ZrN (Fm-3m), dissolved Rh, rich limits set by the pure elements or spontaneous vacancies, ignoring other compounds by r²SCAN (remark: this method missed its lab check) → equilibrium activation energy Q for diffusion via Zr vacancies in the Zr-rich limit, measured from its lowest-energy site 6.33 eV, equilibrium activation energy Q for diffusion via N vacancies in the Zr-rich limit, measured from its lowest-energy site 3.30 eV, equilibrium activation energy Q for diffusion via Zr vacancies in the N-rich limit, measured from its lowest-energy site 2.61 eV, equilibrium activation energy Q for diffusion via N vacancies in the N-rich limit, measured from its lowest-energy site 8.44 eV